Simulation summary

With HISS, we obtain for Ba3Sr (Cmmm) (remark: without LO-TO splitting) a maximum zone-center phonon frequency (no LO-TO splitting) of 80 cm-1.
With PET-OMAD-S (machine-learned potential), we obtain for Li3Lu2ScPt3Pb3 (Imm2) (remark: without LO-TO splitting) a maximum zone-center phonon frequency (no LO-TO splitting) of 334 cm-1.
Calculations on D022 MoNi$_3$ (I4/mmm) with MACE-MPA-0 (machine-learned potential) (remark: without LO-TO splitting) yield a maximum zone-center phonon frequency (no LO-TO splitting) of 237 cm-1.
Calculations on tetragonal AuCaSiZn$_2$ (I4mm) (uniaxially strained by -1.2% along [100]) with r²SCAN (remark: without LO-TO splitting) yield a maximum zone-center phonon frequency (no LO-TO splitting) of 336 cm-1.
Calculations on hexagonal AgBiMg (P6$_3$mc) with SevenNet-0 (machine-learned potential) (remark: without LO-TO splitting) yield a maximum zone-center phonon frequency (no LO-TO splitting) of 140 cm-1.
With GGA-PBEsol, we obtain for hexagonal PtSiTa (P6$_3$mc) (remark: without LO-TO splitting) a maximum zone-center phonon frequency (no LO-TO splitting) of 344 cm-1.
With r²SCAN, we obtain for rhombohedral Ag$_3$Au$_2$ (R$\bar{3}$m) (remark: without LO-TO splitting) a maximum zone-center phonon frequency (no LO-TO splitting) of 155 cm-1.
With PET-OMat-S (machine-learned potential), we obtain for rhombohedral Mg$_2$SeTe$_3$Zn$_2$ (R3m) (remark: without LO-TO splitting) a maximum zone-center phonon frequency (no LO-TO splitting) of 281 cm-1.